| Crystal | Symmetry | Theory | Computed band gap [eV] |
|---|---|---|---|
| Bi<sub>2</sub>AuAgO<sub>4</sub> | C2/m, #12 | HSE06 | 2.34 |